Bi3Sn2Au6Sb (#38), +1.6% [001] uniaxial strain by hybrid DFT (HSE06) -> calculated bandgap energy 0.00 eV
Ru4W (#87), with the lattice vectors of WAl4 by hybrid DFT (HSE06) -> calculated bandgap energy 0.00 eV
Al3In2AsSb4 (#160) by hybrid DFT (HSE06) -> calculated bandgap energy 0.57 eV
InMo3O9 (#183), +3.6% [0001] uniaxial strain by hybrid DFT (HSE06) -> calculated bandgap energy 0.00 eV